Simulation summary

MACE-MPA-0 (machine-learned potential) gives YInCO (R-3m) a bulk elastic modulus of 124 GPa.
DFT (r2SCAN) gives EuLa2O4I (P4/mmm) a G_VRH of 30.60 GPa, a VRH-averaged elastic modulus E of 78.20 GPa, a C11 of 148.6 GPa, a C12 of 52.99 GPa, a C13 of 25.36 GPa and a C33 of 69.92 GPa.
hybrid DFT (HSE06) predicts that ordered Sr0.5Ca0.5HfN2 (P4mm) (biaxially strained by -0.8% in the (001) plane) has a calculated direct gap Eg,dir of 2.745 eV.
r2SCAN+SOC gives AgZn5 (P-62m) a calculated electronic band gap of 0.0 eV.
PET-OMAD-S (machine-learned potential) gives Y3NO3 (R-3m) a mean atomic volume of 15 Å³ per atom.
GFN1-xTB (tight binding) gives B20 cobalt monosilicide (P213) (-1.2% uniaxial deformation along [110]) a mean atomic volume of 11 Å³ per atom.
mBEEF gives Ti3TaN2 (Imm2) (remark: doubtful: it includes the strain energy of another functional's geometry) a formation energy per atom of -1.2 eV atom⁻¹.
r2SCAN+SOC predicts that Zr6PtSb2 (P-62m) has a DOS near EF (about ±0.2 eV) of 0.627 states/eV per atom.